| Formula | System | Method | Remark | Result |
|---|---|---|---|---|
| Si(111) with one chemisorbed hydrogen atom on every atop site | one impact of a neutral 25 eV Ar atom, incident along the normal, on a line that passes 1.72 Å from H 1.5 Å above the top and 1.72 Å from Si at the top, slab at 0 K, depths below the host's highest atom, negative above it | r²SCAN molecular dynamics | one trajectory, not a mean | E_k(projectile) at t = 1.2 fs 25.01 eV; E_k(projectile) at t = 7.1 fs 24.91 eV; E_k(projectile) at t = 13 fs 24.46 eV; E_k(projectile) at t = 19 fs 23.42 eV; E_k(projectile) at t = 25.1 fs 21.40 eV; E_k(projectile) at t = 31.4 fs 17.40 eV |
| reconstructed, unterminated β-Si3N4(0001) slab | one impact of a neutral 50 eV Ar atom, incident along the normal, aimed at a point 0.1 Å from the highest atom, which is N, on a line that passes 0.10 Å from N at the top and 1.47 Å from Si 0.6 Å below the top, slab at 0 K, depths below the host's highest atom, negative above it | r²SCAN molecular dynamics | one trajectory, not a mean | E_k(projectile) at t = 0.8 fs 50.00 eV; E_k(projectile) at t = 5 fs 49.77 eV; E_k(projectile) at t = 9.2 fs 47.84 eV; E_k(projectile) at t = 13.5 fs 39.29 eV; E_k(projectile) at t = 19.1 fs 20.83 eV; E_k(projectile) at t = 27.4 fs 8.00 eV |